DFT results

1. BeNb₂O₄ (P6₃/mmc), (0001) surface: r2SCAN ionization potential 4.04 eV
2. scheelite-type sodium perrhenate: r2SCANh, of the electrons alone, at long wavelengths linear birefringence 0.061, n 1.687
3. ZnSnSe₃ (C222₁): r2SCAN+rVV10 net magnetic moment μ 0.00 μ_B/atom
4. PbSn₇O₁₆ (Fmmm): r2SCAN+rVV10 G-modulus 91 GPa, Young modulus 237 GPa
5. VO(AsO4) (Pnma): r2SCAN+U ρ 3.77 g/cm3, decomposition energy (negative if stable) -18 meV atom⁻¹
6. CdAl₂Te₄ (Pmm2), (001) surface: r2SCAN+rVV10 surface energy per unit area 0.43 J/m2
7. Ba₂InNpS₆ (P2₁/c): HSE06 calculated smallest direct band-gap energy Eg,dir 1.15 eV
8. CdIn₃AsSe₄ (P1): an optimally tuned hybrid (PBE-based, with a spin-orbit correction) calculated energy difference ΔEg between the smallest direct and fundamental band gaps using the optimally tuned (OT) hybrid 0.00 eV
9. Ge₂Si₂IBr (P2/m): rev-vdW-DF2 average volume per atom 27.3 Å3/atom
10. InS (indium monosulfide) (Immm): r2SCAN ρ 4.59 g/cm3, decomposition energy (negative if stable) 11 meV atom⁻¹, cohesive energy Ec 3.37 eV atom⁻¹ [experimental value: InS (orthorhombic, Pnnm): density = 5.2 g/cm³ (298 K)]
11. Ga₅Al₃O₁₂ (Cm): HSE06 formation enthalpy -2.40 eV atom⁻¹
12. Fe₈Co₃Ni (P4/mmm), (112) surface: r2SCAN surface energy per unit area 2.70 J/m2
13. Ba2ScIrO6 (Fm-3m): r2SCAN net magnetic moment μ 0.20 μ_B/atom
14. Rb₄Ga₄Ge₁₉ (P4̄3n), temperature: 300, mass of: Rb, mass: 134.0: Boltzmann equation in r2SCAN, with Rb's mass set to 134 average lattice thermal conductivity at 300 K (BTE, r2SCAN) with the atomic mass of one element changed 3.03 W/m·K, phonon thermal conductivity κph in the highest-κ direction at 300 K, from the Boltzmann equation with r2SCAN and a modified mass for one element 3.03 W/m·K, r2SCAN BTE phonon thermal conductivity κph in the direction of poorest heat conduction at 300 K, with one element assigned a different mass 3.03 W/m·K, ratio of maximum to minimum directional lattice thermal conductivity at 300 K from the Boltzmann transport equation with r2SCAN and an altered atomic mass for one element 1.00, isotopically pure average lattice thermal conductivity at 300 K (r2SCAN, BTE, one element's mass changed) 3.11 W/m·K, mean relative phonon linewidth at 300 K (BTE, r2SCAN, one element's mass changed) 0.63 %
15. Sn₂As₃ (R3̄m): r2SCAN root-mean-square band velocity at EF 10.44 10⁵ m/s, plasma frequency for light polarized along a 7.19 eV, b-axis plasma frequency 7.19 eV, plasma energy along the c direction 8.06 eV
16. Zn₂Ni₃O₈ (C2/m): Boltzmann transport at a constant relaxation time (r2SCAN's bands fitted to HSE06's, with spin-orbit coupling) maximum n-type power factor at 600 K (τ = 10 fs) 44.2 μW/(cm K²), n-type PF_max (best axis, 600 K, τ = 10 fs) 66.9 μW/(cm K²), p-type PF_max (600 K, τ = 10 fs) 28.5 μW/(cm K²), peak thermoelectric power factor (PF) for holes along the most favourable axis at 600 K with a constant relaxation time of 10 fs 45.3 μW/(cm K²), conductivity mass for n-type doping of 10²¹ cm⁻³ at 600 K 1.87 mₑ, CRTA Seebeck coefficient α at an n-type doping level of 10²¹ cm⁻³ and 600 K -171 μV/K